Computed values

crystal  symmetry  system  lab value  method  result
BaSr₂Zr₃O₉  P3̄m1, #164  -  -  PBEsol  formation energy -3.34 eV atom⁻¹
TaMoSe₂Te₂  P6̄m2, #187  (0001) biaxial strain, ε = +2.4%  -  rev-vdW-DF2  mean atomic volume 24.3 A^3/atom
SrAl₂Si₂  P3̄m1, #164  at 6 GPa  -  r2SCAN  mean atomic volume 20.9 A^3/atom
Li2ZnSnS4  I-42m  -  Li2ZnSnS4 (phase not stated): band gap 2.87 eV  HSE06@PBE  calculated energy band gap 2.74 eV
Ag₂CeYSe₄  C2/m, #12  -  -  PBEsol  formation energy -1.10 eV atom⁻¹
CdHg4ZnTe6  Cm  -  -  PET-OMat-S (machine-learned potential)  formation energy -0.25 eV atom⁻¹
Ni₂PI  Cm, #8  -  -  PBEsol  D(E) averaged from about 0.2 eV below to about 0.2 eV above EF 0.663 states/eV per atom
In3Al  P-6m2  -  -  SCAN  D(E) averaged from about 0.2 eV below to about 0.2 eV above EF 0.445 states/eV per atom
GdPt2Si  Pnma  -  -  PBE+U  max. atomic spin moment ms 6.910 μB
Pb₂SSe  R3̄m, #166  at 0.5 GPa  -  PBEsol  lattice parameter along the a axis 4.232 Å; unit-cell edge length c 20.72 Å; theoretical density 8.143 g/cm^3; nearest-neighbor distance averaged over all atoms 2.973 Å; ⟨d⟩ from the Pb site to its 6 NNs 2.993 Å
Al₂TeSe  R3m, #160  -  -  r2SCAN+rVV10  mean atomic volume 28.1 A^3/atom
LiAlI₄  -  2D sheet, lattice fixed to that of LiFeI₄  -  AM05  ionization potential (IP) 5.60 eV
H2MnFeO4  Pmc21  at 2 GPa  -  SevenNet-0 (machine-learned potential)  mean atomic volume 8.7 A^3/atom
BaHg₂P₂  I4/mmm, #139  -  -  PET-MAD-S 1.6 (machine-learned potential)  lowest zone-centre optic mode frequency (negative when imaginary) 35.54 cm⁻¹
Mo₂N  I4₁/amd, #141  -0.75% uniaxial deformation along [100]  -  PBEsol  D(E) averaged from about 0.2 eV below to about 0.2 eV above EF 0.668 states/eV per atom; strain energy per atom 1.304 meV atom⁻¹; stress along the uniaxial loading direction (positive for tension) -4.403 GPa
Pb3C2Ge  P3m1  -  -  MACE-MPA-0 (machine-learned potential)  formation energy 1.11 eV atom⁻¹